Computed values

r²SCAN on HSE06 geometries gives a germanium–zinc defect pair (GeSi–ZnSi) in diamond cubic elemental silicon (Fd-3m) (charge +1, spin 3/2, about C3v symmetry, nucleus: Ge with 3 Si at 2.39 Å and 1 Zn at 2.49 Å, part of the defect, 2.49 Å from the atom with the most spin) (remark: the ground state is unsure; probably depends on the cell's size; sensitive to the k-mesh) a net spin on the atom (in its Voronoi cell) of 0.217 electrons.